trigonal Pt4HfSe9Te in P3m1, #156, V_Se× (site 1 of 9), relative to the pure elements, supercell of 45 atoms by r²SCAN+D3(BJ)-ATM (remark: doubtful: it includes the strain energy of another functional's geometry) => ΔEf 2.00 eV
orthorhombic W2Se3Te in Pmm2, #25, Sb_Te, site fraction 1/4 by rVV10 => energy of substitution 1.17 eV
tetragonal CrMoTa4 in P4/mmm, #123 by HSE => density of states N(E) averaged over approximately EF ± 0.2 eV 0.862 states/eV per atom
Mg3ZrPt2 in Pmc21, (110) surface, 11.2 Å film by GGA-PBEsol => electron work function 3.96 eV
Sn2GeSSe5 in Cm by rev-vdW-DF2 => polycrystalline shear modulus in the Voigt-Reuss-Hill approximation 18.55 GPa, VRH-averaged elastic modulus E 46.99 GPa, maximum zone-centre vibrational frequency of the computational cell 285.9 cm-1, ΔE_mix vs. P31m Sn3SSe5 and P31m Ge3SSe5 11.38 meV per atom, Voigt-Reuss-Hill Poisson ratio ν_VRH 0.267
BaIrPtS2O4 in C2 by DFT-LDA (remark: doubtful: it includes the strain energy of another functional's geometry) => formation energy from the elements -1.25 eV per atom
hexagonal NiRbBr3(11-20) slab in P6_3/mmc, #194, film 7.2 angstroms in thickness by PET-OMat-S (machine-learned potential) (remark: not the ground state) => surface energy σ 0.10 J/m²
orthorhombic LaBaNO(100) slab in Pca2_1, #29, film 7.4 angstroms in thickness by HISS => calculated electronic band gap 1.68 eV